DFT results

Q: What does Stillinger-Weber (force field) give for Cd5ZnSSe5 (Cm) (+2.4% uniaxial strain along [010])?
A: The strain-induced change in total energy is 4.003 meV per atom and the uniaxial stress (+ tensile, − compressive) is 2.010 GPa.

Task: estimate the GFN1-xTB (tight binding) result for a sheet of WS2 (+1% uniaxial strain along a shortest lattice vector).
Answer: strain-induced change in total energy 1.009 meV per atom and uniaxial membrane stress (negative in compression) 1.074 N/m

Task: estimate the r²SCAN+rVV10 result for orthorhombic ZrHf3O8 (Pmm2, no. 25) (biaxially strained by +3% in the (010) plane, cell otherwise fixed).
Answer: strain-induced change in total energy 24.66 meV per atom and average in-plane stress (tensile positive) 10.70 GPa

Q: What does SevenNet-0 (machine-learned potential) give for Sc5InN6 (Cmmm) (+4.5% shear strain between [100] and [001])?
A: The strain-induced change in total energy is 8.482 meV per atom and the σ_shear is 5.166 GPa.

Q: What does PBE give for CsKNO8I (I-4m2) (+2.4% uniaxial strain along [110], other dimensions held)?
A: The strain-induced change in total energy is 0.318 meV per atom and the uniaxial stress (+ tensile, − compressive) is 0.449 GPa.

Q: What does r2SCAN give for rhombohedral ZnCdSeTe (R3m, no. 160) (biaxially strained by +2.4% in the (10-10) plane, cell otherwise fixed)?
A: The strain-induced change in total energy is 11.23 meV per atom and the average in-plane stress (tensile positive) is 2.470 GPa.

Task: estimate the PBE+U result for V2MnCoAs2 (R3m) (-1.5% biaxial strain in the (11-20) plane).
Answer: strain-induced change in total energy 6.483 meV per atom and average in-plane stress (tensile positive) -4.979 GPa

Task: estimate the PET-OMAD-S (machine-learned potential) result for rhombohedral ZnHgSSe (R3m, no. 160) (-3.6% strain along [0001], no Poisson relaxation).
Answer: strain-induced change in total energy 11.14 meV per atom and uniaxial stress (+ tensile, − compressive) -4.255 GPa

Q: What does PBE give for trigonal ZnMgO2 (P3m1, no. 156) (uniaxial strain ∥ [0001]: -2%)?
A: The strain-induced change in total energy is 1.376 meV per atom and the uniaxial stress (+ tensile, − compressive) is -1.536 GPa.

Task: estimate the SevenNet-l3i5 (machine-learned potential) result for Y2PtZn (P4/mmm) (+1% biaxial strain in the (001) plane).
Answer: strain-induced change in total energy 1.300 meV per atom and average in-plane stress (tensile positive) 0.935 GPa

Q: What does GFN1-xTB (tight binding) give for a sheet of C (+2% uniaxial strain in its plane, at right angles to a shortest lattice vector)?
A: The strain-induced change in total energy is 11.00 meV per atom and the uniaxial membrane stress (negative in compression) is 6.680 N/m.

Task: estimate the GFN1-xTB (tight binding) result for monoclinic AlGa5As6 (Cm, no. 8) ((001) biaxial strain, ε = +1%).
Answer: strain-induced change in total energy 1.375 meV per atom and average in-plane stress (tensile positive) 0.935 GPa

Q: What does PET-MAD-S 1.6 (machine-learned potential) give for C15 NbCo2 (Fd-3m) (-2.25% biaxial strain in the (110) plane, other dimensions held)?
A: The strain-induced change in total energy is 20.72 meV per atom and the average in-plane stress (tensile positive) is -12.38 GPa.

Q: What does PBE give for Ba2HfZrO6 (P4/mmm) (+4.5% uniaxial strain along [100])?
A: The strain-induced change in total energy is 20.65 meV per atom and the uniaxial stress (+ tensile, − compressive) is 9.891 GPa.

Q: What does LAK give for an isolated sheet of WTe2 (in-plane εxx = εyy = -0.8%)?
A: The strain-induced change in total energy is 1.647 meV per atom and the average in-plane stress (tensile positive) is -0.860 N/m.

Task: estimate the Stillinger-Weber (force field) result for CdZn6Se3Te4 (R3m) (+3% biaxial strain in the (0001) plane).
Answer: strain-induced change in total energy 15.80 meV per atom and average in-plane stress (tensile positive) 3.025 GPa

Q: What does EAM (force field) give for orthorhombic CuPdCoFe (Pmmm, no. 47) (biaxially strained by +3% in the (001) plane, cell otherwise fixed) (remark: doubtful: it relaxed to a cell whose proportions differ from the given one's by over 8%)?
A: The strain-induced change in total energy is 20.40 meV per atom and the average in-plane stress (tensile positive) is 8.268 GPa.

Q: What does CHGNet 0.3.0 (machine-learned potential) give for cubic VGe3 (Pm-3n, no. 223) (+1.5% strain along [111], no Poisson relaxation)?
A: The strain-induced change in total energy is -25.60 meV per atom and the uniaxial stress (+ tensile, − compressive) is -6.474 GPa.

Q: What does PBEsol give for rhombohedral NaKI2 (R-3m, no. 166) ((0001) biaxial strain, ε = +1.5%)?
A: The strain-induced change in total energy is 0.851 meV per atom and the average in-plane stress (tensile positive) is 0.288 GPa.

Q: What does PBEsol give for Ca2SnSb (Amm2) (+2.4% biaxial strain in the (010) plane) (remark: doubtful)?
A: The strain-induced change in total energy is 7.537 meV per atom.

Task: estimate the PET-OMat-S (machine-learned potential) result for orthorhombic Ti2SrCaO6 (Amm2, no. 38) ((001) biaxial strain, ε = -2%).
Answer: strain-induced change in total energy 10.26 meV per atom and average in-plane stress (tensile positive) -6.920 GPa

Q: What does PET-OMAD-S (machine-learned potential) give for rhombohedral In3AlO6 (R3, no. 146) (biaxially strained by -3% in the (10-10) plane, cell otherwise fixed)?
A: The strain-induced change in total energy is 26.59 meV per atom and the average in-plane stress (tensile positive) is -13.03 GPa.

Q: What does SevenNet-l3i5 (machine-learned potential) give for rhombohedral Ga2PBi (R3m, no. 160) (uniaxial strain ∥ [0001]: -2%)?
A: The strain-induced change in total energy is 2.103 meV per atom and the uniaxial stress (+ tensile, − compressive) is -1.284 GPa.

Q: What does r²SCAN+D3(BJ) give for an isolated sheet of SnSiSSe3 (in-plane εxx = εyy = +2.4%)?
A: The strain-induced change in total energy is 13.36 meV per atom and the average in-plane stress (tensile positive) is 2.327 N/m.

Task: estimate the PET-OMat-S (machine-learned potential) result for rhombohedral CdY4As4S (R3m, no. 160) (uniaxial strain ∥ [0001]: +1%).
Answer: strain-induced change in total energy 0.353 meV per atom and uniaxial stress (+ tensile, − compressive) 0.354 GPa

Q: What does MACE-MPA-0 (machine-learned potential) give for Mg2GeSnN4 (Pc) (+2% biaxial strain in the (001) plane, other dimensions held)?
A: The strain-induced change in total energy is 9.595 meV per atom and the average in-plane stress (tensile positive) is 5.557 GPa.

Q: What does PET-OMAD-S (machine-learned potential) give for α-LiFeO2-type InLiO2 (uniaxial strain ∥ [001]: -1%)?
A: The strain-induced change in total energy is 0.285 meV per atom and the uniaxial stress (+ tensile, − compressive) is -0.797 GPa.

Task: estimate the Stillinger-Weber (force field) result for zinc-blende ZnS (F-43m, no. 216) ((111) biaxial strain, ε = -2%).
Answer: strain-induced change in total energy 6.522 meV per atom and average in-plane stress (tensile positive) -3.068 GPa

Task: estimate the Stillinger-Weber (force field) result for orthorhombic ZnCd2STe2 (Imm2, no. 44) ((001) biaxial strain, ε = +1%).
Answer: strain-induced change in total energy 1.176 meV per atom and average in-plane stress (tensile positive) 0.661 GPa

Task: estimate the LDA result for B4 MgO (uniaxial strain ∥ [11-20]: +0.8%).
Answer: strain-induced change in total energy 0.287 meV per atom and uniaxial stress (+ tensile, − compressive) 0.959 GPa

Task: estimate the SevenNet-0 (machine-learned potential) result for monoclinic CuNiSe2S2 (P2/m, no. 10) (+4.5% shear, axes [010] and [100]).
Answer: strain-induced change in total energy 0.514 meV per atom and σ_shear 0.225 GPa

Task: estimate the PET-OMat-S+D3(BJ) (machine-learned potential) result for trigonal Pb2SiGeN4 (P3m1, no. 156) ((0001) biaxial strain, ε = -1%).
Answer: strain-induced change in total energy 3.026 meV per atom and average in-plane stress (tensile positive) -3.174 GPa